Calculated properties

Calculations on amorphous oxide of indium, aluminum and zinc, metal atomic ratio 3:1:2 with DFT (r2SCAN) (remark: a learned potential made the glass; not checked against measurements) yield a share of linked metal-oxygen polyhedra that share a corner of 78 %, a share of linked metal-oxygen polyhedra that share an edge of 21 % and a share of linked metal-oxygen polyhedra that share a face of 1 %.
With DFT (r2SCAN), we obtain for amorphous InGaZnO4 (cooled at 3 K/ps) (remark: a learned potential made the glass) a share of linked metal-oxygen polyhedra that share a corner of 80 %, a share of linked metal-oxygen polyhedra that share an edge of 20 % and a share of linked metal-oxygen polyhedra that share a face of 0 %.
Calculations on amorphous In-Ga-Zn oxide (In:Ga:Zn = 3:2:1) with DFT (r2SCAN) (remark: a learned potential made the glass) yield a share of linked metal-oxygen polyhedra that share a corner of 77 %, a share of linked metal-oxygen polyhedra that share an edge of 22 % and a share of linked metal-oxygen polyhedra that share a face of 1 %.
Calculations on amorphous tin zinc oxide with Sn:Zn = 1:2 with DFT (r2SCAN) (remark: a learned potential made the glass; not checked against measurements) yield a share of linked metal-oxygen polyhedra that share a corner of 80 %, a share of linked metal-oxygen polyhedra that share an edge of 20 % and a share of linked metal-oxygen polyhedra that share a face of 0 %.
Calculations on amorphous In-Ga-Mg oxide (In:Ga:Mg = 1:1:1) with DFT (r2SCAN) (remark: a learned potential made the glass; not checked against measurements) yield a share of linked metal-oxygen polyhedra that share a corner of 75 %, a share of linked metal-oxygen polyhedra that share an edge of 24 % and a share of linked metal-oxygen polyhedra that share a face of 1 %.
With DFT (r2SCAN), we obtain for amorphous indium germanium oxide with In:Ge = 5:1 (remark: a learned potential made the glass; not checked against measurements) a share of linked metal-oxygen polyhedra that share a corner of 71 %, a share of linked metal-oxygen polyhedra that share an edge of 28 % and a share of linked metal-oxygen polyhedra that share a face of 1 %.
With DFT (r2SCAN), we obtain for amorphous oxide of indium, gallium and zinc, metal atomic ratio 1:1:2 (remark: a learned potential made the glass) a share of linked metal-oxygen polyhedra that share a corner of 83 %, a share of linked metal-oxygen polyhedra that share an edge of 17 % and a share of linked metal-oxygen polyhedra that share a face of 0 %.
Calculations on amorphous In-Ga-Zn oxide (In:Ga:Zn = 2:1:3) with DFT (r2SCAN) (remark: a learned potential made the glass) yield a share of linked metal-oxygen polyhedra that share a corner of 82 %, a share of linked metal-oxygen polyhedra that share an edge of 18 % and a share of linked metal-oxygen polyhedra that share a face of 0 %.
Calculations on amorphous oxide of indium, tin and zinc, metal atomic ratio 3:1:2 with DFT (r2SCAN) (remark: a learned potential made the glass; not checked against measurements) yield a share of linked metal-oxygen polyhedra that share a corner of 72 %, a share of linked metal-oxygen polyhedra that share an edge of 28 % and a share of linked metal-oxygen polyhedra that share a face of 1 %.